dehydrated amorphous SiO2 with strained, exposed Si sites and 1.4 free OH/nm², O atom (bonded to H and C; donating an H bond to O) of intact adsorbed CF3COOH, surface coverage 0.69 nm⁻²
functional: r2SCAN on r2SCAN+rVV10 geometries
remark: one small patch, and a learned potential made the glass; the surface is metastable, as it has a lower form; at best metastable, as a reacted form is lower
Bader charge of O (ground state): -1.22 e